Computed values

[r2SCAN] Y4CSn2 (space group I4/mmm, no. 139), (100) surface, 4.7 Å thick film: average nearest-neighbor distance = 2.600 Å, height difference between the highest and lowest nuclei in the film = 3.153 Å, min. internuclear distance = 2.324 Å